Computed values

Li₂AlZn (No. 216), 1 + 1 superlattice by PBEsol → density of states within about 0.4 eV of the Fermi level 0.235 states/eV per atom, shear modulus (Hill average) 40.48 GPa, Young's modulus (Hill average) 95.44 GPa, highest zone-centre vibration of the computed cell 409.6 cm⁻¹, Drude plasma energy (mean over directions) 7.142 eV, resistivity times mean free path, ρλ (mean over directions) 10.54 10⁻¹⁶ Ω m²
IrPt (No. 123) by PBEsol → density of states within about 0.4 eV of the Fermi level 1.298 states/eV per atom, shear modulus (Hill average) 141.8 GPa, Young's modulus (Hill average) 373.2 GPa, highest zone-centre vibration of the computed cell 197.7 cm⁻¹, energy of mixing from Pt and Ir in the Fm-3m structure 109.1 meV/atom, Poisson's ratio (Hill average) 0.316
Mg2Ag2BiSb (P-4m2) by PBEsol → density of states within about 0.4 eV of the Fermi level 0.196 states/eV per atom, highest zone-centre vibration of the computed cell 193.0 cm⁻¹, energy of mixing from MgAgSb and MgAgBi in the F-43m structure 2.671 meV/atom
ordered Ta₀.₅Nb₀.₅C (No. 123) by r2SCAN (remark: doubtful) → density of states within about 0.4 eV of the Fermi level 0.321 states/eV per atom
ordered Zr₀.₅Ti₀.₅C (No. 123) by PBEsol → density of states within about 0.4 eV of the Fermi level 0.169 states/eV per atom, shear modulus (Hill average) 175.0 GPa, Young's modulus (Hill average) 423.4 GPa, highest zone-centre vibration of the computed cell 641.3 cm⁻¹, energy of mixing from ZrC and TiC in the Fm-3m structure 99.35 meV/atom, Poisson's ratio (Hill average) 0.209
ordered Mo₀.₂₅W₀.₇₅ (No. 225) by PBEsol → density of states within about 0.4 eV of the Fermi level 0.529 states/eV per atom, shear modulus (Hill average) 149.4 GPa, Young's modulus (Hill average) 387.1 GPa, highest zone-centre vibration of the computed cell 220.2 cm⁻¹, energy of mixing from Mo and W in the Im-3m structure -3.015 meV/atom, Poisson's ratio (Hill average) 0.295
HfNb₃C₄ (No. 221) by PBEsol → density of states within about 0.4 eV of the Fermi level 0.333 states/eV per atom, shear modulus (Hill average) 213.2 GPa, Young's modulus (Hill average) 518.6 GPa, highest zone-centre vibration of the computed cell 649.1 cm⁻¹, energy of mixing from HfC and NbC in the Fm-3m structure 2.425 meV/atom, Poisson's ratio (Hill average) 0.216
TaTi₂B₆ (No. 166) by PBE → density of states within about 0.4 eV of the Fermi level 0.221 states/eV per atom, shear modulus (Hill average) 246.6 GPa, Young's modulus (Hill average) 568.6 GPa, highest zone-centre vibration of the computed cell 873.1 cm⁻¹, Poisson's ratio (Hill average) 0.153, longitudinal speed of sound in a polycrystal 9.164 km/s
CaTl (R-3m) by r2SCAN → density of states within about 0.4 eV of the Fermi level 0.441 states/eV per atom
LaAg (R-3m) by r2SCAN → density of states within about 0.4 eV of the Fermi level 0.966 states/eV per atom
Zr3TiC4 (Pm-3m) by PBEsol → density of states within about 0.4 eV of the Fermi level 0.169 states/eV per atom, shear modulus (Hill average) 169.7 GPa, Young's modulus (Hill average) 411.4 GPa, highest zone-centre vibration of the computed cell 570.6 cm⁻¹, energy of mixing from ZrC and TiC in the Fm-3m structure 68.93 meV/atom, Poisson's ratio (Hill average) 0.212
body-centered cubic Nb by PBE → density of states within about 0.4 eV of the Fermi level 1.395 states/eV per atom
LiAg (No. 129), 4 + 4 superlattice by PBEsol → density of states within about 0.4 eV of the Fermi level 0.349 states/eV per atom
Hf₃Be (No. 194) by PBEsol → density of states within about 0.4 eV of the Fermi level 0.878 states/eV per atom, shear modulus (Hill average) 43.25 GPa, Young's modulus (Hill average) 114.7 GPa, elastic constant C11 163.4 GPa, elastic constant C12 86.29 GPa, elastic constant C13 85.60 GPa
TiRu (No. 166) by PBEsol → density of states within about 0.4 eV of the Fermi level 0.290 states/eV per atom, shear modulus (Hill average) 115.4 GPa, Young's modulus (Hill average) 297.5 GPa, highest zone-centre vibration of the computed cell 281.2 cm⁻¹, Poisson's ratio (Hill average) 0.288, longitudinal speed of sound in a polycrystal 6.655 km/s
LuTi₃N₄ (No. 221) by PBEsol → density of states within about 0.4 eV of the Fermi level 0.381 states/eV per atom, shear modulus (Hill average) 184.2 GPa, Young's modulus (Hill average) 447.4 GPa, highest zone-centre vibration of the computed cell 680.6 cm⁻¹, energy of mixing from LuN and TiN in the Fm-3m structure 130.8 meV/atom, Poisson's ratio (Hill average) 0.214
aurostibite (AuSb₂) by LDA → density of states within about 0.4 eV of the Fermi level 0.405 states/eV per atom
MgPbS2 (P4/mmm) by PBEsol → density of states within about 0.4 eV of the Fermi level 0.037 states/eV per atom, energy of mixing from PbS and MgS in the Fm-3m structure 166.5 meV/atom
CaPd₂P₂ (No. 69) by AM05 → density of states within about 0.4 eV of the Fermi level 0.365 states/eV per atom
PtAuCu₆ (No. 225) by LDA → density of states within about 0.4 eV of the Fermi level 0.253 states/eV per atom
ordered Hf₀.₅Ti₀.₅N (No. 123), 1 + 1 superlattice by PBE → density of states within about 0.4 eV of the Fermi level 0.420 states/eV per atom, Drude plasma energy (mean over directions) 7.777 eV, Drude plasma energy (in the basal plane) 7.787 eV, Drude plasma energy (along c) 7.758 eV, resistivity times mean free path, ρλ (mean over directions) 6.324 10⁻¹⁶ Ω m², resistivity times mean free path, ρλ (in the basal plane) 6.376 10⁻¹⁶ Ω m²
rock-salt LaP (Fm-3m) by WC → density of states within about 0.4 eV of the Fermi level 0.159 states/eV per atom
fcc La (No. 225) by PBE → density of states within about 0.4 eV of the Fermi level 1.730 states/eV per atom
Sc₄Se₃N (No. 221) by LDA → density of states within about 0.4 eV of the Fermi level 0.442 states/eV per atom
Zr₄CN₃ (No. 221) by PBE → density of states within about 0.4 eV of the Fermi level 0.281 states/eV per atom
L12 CuPt3 (Pm-3m) by PBEsol → density of states within about 0.4 eV of the Fermi level 0.847 states/eV per atom, shear modulus (Hill average) 86.41 GPa, Young's modulus (Hill average) 233.5 GPa, highest zone-centre vibration of the computed cell 208.5 cm⁻¹, energy of mixing from Pt and Cu in the Fm-3m structure -104.5 meV/atom, Poisson's ratio (Hill average) 0.351
ZrScN2 (Pmmn), 2 + 2 superlattice by PBEsol → density of states within about 0.4 eV of the Fermi level 0.218 states/eV per atom, shear modulus (Hill average) 179.3 GPa, Young's modulus (Hill average) 431.2 GPa, Poisson's ratio (Hill average) 0.203, longitudinal speed of sound in a polycrystal 8.986 km/s, transverse speed of sound in a polycrystal 5.487 km/s
B2 NiAl by LDA → density of states within about 0.4 eV of the Fermi level 0.421 states/eV per atom
rock salt HfC (No. 225) by PBEsol → density of states within about 0.4 eV of the Fermi level 0.149 states/eV per atom, shear modulus (Hill average) 189.6 GPa, Young's modulus (Hill average) 455.6 GPa, elastic constant C11 545.0 GPa, elastic constant C12 109.3 GPa, elastic constant C44 172.8 GPa [experiment: shear modulus 195 GPa (B1 NaCl, 298 K), Young's modulus 464 GPa, C11 500 GPa (B1 NaCl, 298 K), C12 114 GPa (B1 NaCl, 298 K), C44 180 GPa (B1 NaCl, 298 K)]
ordered ScZn₀.₅Cd₀.₅ (No. 225) by LDA → density of states within about 0.4 eV of the Fermi level 0.941 states/eV per atom, shear modulus (Hill average) 40.86 GPa, Young's modulus (Hill average) 106.4 GPa, highest zone-centre vibration of the computed cell 216.0 cm⁻¹, Poisson's ratio (Hill average) 0.302, longitudinal speed of sound in a polycrystal 4.936 km/s
BaLi (No. 221) by r2SCAN → density of states within about 0.4 eV of the Fermi level 1.049 states/eV per atom
MgCd₅ (No. 189) by LAK → density of states within about 0.4 eV of the Fermi level 0.234 states/eV per atom